Calculations on Lu2(CN2)3 in #12 with r2SCAN meta-GGA yield a crystallographic density Dx of 4.80 g/cc, an E_hull (compound itself excluded from the hull) of 55 meV/atom and a cohesive energy per atom of 6.32 eV per atom.

With r2SCAN0, we obtain for RbCa23BiZr3O32 in #42 a crystallographic density Dx of 3.78 g/cc and an E_hull (compound itself excluded from the hull) of 32 meV/atom.